Simulation summary

DFT-HSE06 run on a-HfO2/a-Al2O3 stack, Al atom (bonded to 4 O at 1.72 to 1.93 Å; 2.7 Å from the defect's centre; 5.1 Å into the amorphous Al2O3 from the other interface) at an O vacancy (charge +2; 4.2 Å into the amorphous Al2O3 from the interface) in a stack (remark: one small model of the interface; includes a wider rearrangement of the stack) finished: ground-state IAO charge of Al = 1.37 e
DFT-HSE06 run on orthorhombic Hf0.5Zr0.5O2(100) film on an amorphous Al2O3 substrate, Al atom (bonded to 5 O at 1.79 to 1.90 Å; 2.3 Å from the defect's centre; 0.8 Å into the amorphous Al2O3 from the interface) at an O vacancy (charge -1; spin moment 1 μB; at the interface) in a stack (remark: one small model of the interface; the alloy is an ordered stand-in) finished: ground-state IAO charge of Al = 1.14 e
DFT-HSE06 run on commensurately strained Al0.25Ga0.75N on (0001) GaN, Al atom (bonded to 4 N at 1.84 to 2.21 Å; 2.7 Å from the defect's centre; 3.4 Å into the Al0.25Ga0.75N from the interface at the Ga face (0001) of GaN) at an N vacancy (charge +3; 6.1 Å into the Al0.25Ga0.75N from the interface at the Ga face (0001) of GaN) in a stack (remark: one small model of the interface; the alloy is an ordered stand-in) finished: ground-state IAO charge of Al = 1.11 e